compound, theory, remark, energy of dissociation at 0 K [eV]
rearranged SbI3⁺ → SbI2⁺ + I (gas phase), ωB97M-V//ωB97X-D3(BJ), not checked against measurements, 0.86
gas-phase decomposition of the Sn(SiH3)3⁻ anion to SiH3⁻ and neutral Sn(SiH3)2, ωB97M-V//ωB97X-D3(BJ), not checked against measurements, 3.12